With HSE06 + SOC, we obtain for positive charge carriers (holes) in layered perovskite strontium pyroniobate [Cmc2₁] a Seebeck coefficient (1e+18 cm⁻³ doping, 600 K) of 763 μV K⁻¹, a Seebeck coefficient (1e+19 cm⁻³ doping, 600 K) of 564 μV K⁻¹, a Seebeck coefficient (1e+20 cm⁻³ doping, 600 K) of 366 μV K⁻¹ and a Seebeck coefficient (1e+21 cm⁻³ doping, 600 K) of 174 μV K⁻¹. With r²SCAN, we obtain for trigonal CaTiTeO₆ [P3̄1c] (at 600 K) a third- to second-order force ratio F3/F2 in percent at classical thermal displacements of 19, a four-phonon percentage of the total scattering rate of heat-carrying phonons of 8 and a coherence contribution to lattice thermal conductivity in percent of 14.